Simulation summary

With PBEsol ΔSCF on r²SCAN+rVV10 geometries, we obtain for a C atom (bonded to O and Mo, and to O of the surface) of intact adsorbed Mo(CO)6 on bare monoclinic ZrO2(-111) (coverage 0.75 per nm²) (remark: its lab check passed, but had no case like this) a C 1s core ionization energy (relative to the vacuum level of the surface with no adsorbate, calibrated using one experimental peak) of 292.00 eV.